Computed values

When the band of the O-H stretch of weakly hydrogen-bonded OH bonded to Si (the 3rd highest in wavenumber of 3 such; one mode per cell) at the reacting site after the step O-H* + HfI4 → O-HfI3* + HI on SiO₂(101) (α-cristobalite, 4.9 single silanols/nm²) (cell area 1.6 nm²) is calculated with HSE06-D3(BJ) (remark: not checked against measurements; the product may have lower forms), the infrared intensity I⊥ (per cell, field perpendicular to the surface plane) is 130 km/mol.